Q: What does r²SCAN + T-matrix give for boron at an interstitial site (Bᵢ) in rhombohedral IGZO (ZnInGaO₄) in R3m, no. 160 (ordered cell, defect charge +3) (remark: not checked against measurements; the defect's scattering is probably a little low; a charged defect's resonance can depend on the cell's size; the real, disordered material conducts heat much less well)?
A: The lowest resonance frequency in phonon scattering from the phase shifts, including broad resonances is 2.0 THz.

Task: estimate the r²SCAN + T-matrix result for substitutional chlorine on the carbon site (ClC) in 3C-carborundum in F4̄3m, no. 216 (net charge +3 e) (remark: not checked against measurements; the defect's scattering is probably a little low; a charged defect's resonance can depend on the cell's size).
Answer: lowest resonance frequency in phonon scattering from the phase shifts, including broad resonances 7.1 THz